DFT results

When Zn₃Ga in Immm, No. 71 is calculated with DFT-PBE, the DOS within ~0.2 eV of EF is 0.289 states/eV per atom and the mean carrier speed at the Fermi energy is 12.98 10⁵ m/s.